Simulation summary

Formula	Symmetry	Case	Method	Remark	Result
intermetallic Ni<sub>8</sub>Cu	I4/mmm, #139	(110) face, 20.8 Å film	r²SCAN	-	density of states within about 0.2 eV of the Fermi level 1.263 states/eV per atom; spin polarisation near the Fermi level -76.77 %; largest spin moment on one atom 0.846 μB
intermetallic Ta<sub>3</sub>Ni<sub>4</sub>	I4/mmm, #139	(100) face, 4.7 Å film	HSE06	-	density of states within about 0.2 eV of the Fermi level 0.694 states/eV per atom
Ni<sub>5</sub>GeAs<sub>2</sub>	Immm, #71	-	r²SCAN	-	density of states within about 0.2 eV of the Fermi level 0.641 states/eV per atom
TiVN (titanium vanadium nitride)	P4/nmm, #129	-	rVV10	-	density of states within about 0.2 eV of the Fermi level 0.485 states/eV per atom
intermetallic Ta<sub>5</sub>Nb<sub>4</sub>Ru	P4/mmm, #123	(101) face, 9.5 Å film	PBEsol	-	density of states within about 0.2 eV of the Fermi level 1.000 states/eV per atom
intermetallic ZrAu<sub>3</sub>	Pmmn, #59	(100) face, 4.8 Å film	HISS+SOC	doubtful	density of states within about 0.2 eV of the Fermi level 0.475 states/eV per atom
ScNi<sub>2</sub>Sb (scandium nickel antimonide)	Fm-3m, #225	(110) face, 6.5 Å film	PBEsol	doubtful	density of states within about 0.2 eV of the Fermi level 0.736 states/eV per atom
intermetallic RuCoCu	P-3m1, #164	-	HSE06	-	density of states within about 0.2 eV of the Fermi level 0.334 states/eV per atom; spin polarisation near the Fermi level -18.28 %; largest spin moment on one atom 2.119 μB
BaYZn2Ge2	-	(11-20) film, about 8 Å thick (on the ordered crystal's own axes), with Hg for the outermost Zn	PBEsol	-	density of states within about 0.2 eV of the Fermi level 0.656 states/eV per atom
MoO<sub>2</sub> (molybdenum oxide)	-	(110) film, about 10 Å thick, with S for the outermost O	HSE06	-	density of states within about 0.2 eV of the Fermi level 0.303 states/eV per atom
intermetallic CaHg<sub>2</sub>	P6/mmm, #191	(11-20) face, 4.9 Å film	TASK	doubtful	density of states within about 0.2 eV of the Fermi level 0.643 states/eV per atom
intermetallic Ta<sub>2</sub>NiAl<sub>3</sub>	P6<sub>3</sub>/mmc, #194	(10-10) face, 13.2 Å film	LDA	-	density of states within about 0.2 eV of the Fermi level 0.576 states/eV per atom
ordered W<sub>1.5</sub>Mo<sub>1.5</sub>Al	R32, #155	(10-10) face, 6.0 Å film	LDA	-	density of states within about 0.2 eV of the Fermi level 1.000 states/eV per atom
intermetallic ZrNiCuAl	P-6m2, #187	(11-20) face, 10.3 Å film	PBEsol	-	density of states within about 0.2 eV of the Fermi level 0.736 states/eV per atom
K2NbCl2Br4	C2/m	-	TM	-	density of states within about 0.2 eV of the Fermi level 1.092 states/eV per atom
Cu<sub>3</sub>Si (copper silicide)	P6<sub>3</sub>/mmc, #194	(0001) face, 8.1 Å film	BEEF-vdW	-	density of states within about 0.2 eV of the Fermi level 0.268 states/eV per atom
ZrRuSb (zirconium ruthenium antimonide)	F-43m, #216	(110) face, 19.9 Å film	r2SCAN+SOC	-	density of states within about 0.2 eV of the Fermi level 1.102 states/eV per atom
Ru2O5	C2/m	-	r2SCAN+SOC	-	density of states within about 0.2 eV of the Fermi level 0.348 states/eV per atom
LaCu2P2	I4/mmm	(100) surface, 7.7 Å film	MVS	-	density of states within about 0.2 eV of the Fermi level 0.291 states/eV per atom
VSb<sub>3</sub>Se<sub>8</sub>	R-3m, #166	sheet, 1 layer	v2-sregTM	-	density of states within about 0.2 eV of the Fermi level 0.339 states/eV per atom; largest spin moment on one atom 1.590 μB
Y<sub>5</sub>N (yttrium nitride)	R-3m, #166	(11-20) face, 6.9 Å film	HSEsol	-	density of states within about 0.2 eV of the Fermi level 1.093 states/eV per atom
Sr2CoWO6	I4/m	(100) surface, 11.0 Å film	LDA	not the ground state	density of states within about 0.2 eV of the Fermi level 0.474 states/eV per atom; spin polarisation near the Fermi level -99.91 %; largest spin moment on one atom 2.491 μB
La2PtPd	R-3m	(11-20) surface, 4.2 Å film	HSE06	-	density of states within about 0.2 eV of the Fermi level 0.772 states/eV per atom
intermetallic MgTiIrPt	I-4m2, #119	(100) face, 8.3 Å film	PBEsol	-	density of states within about 0.2 eV of the Fermi level 0.731 states/eV per atom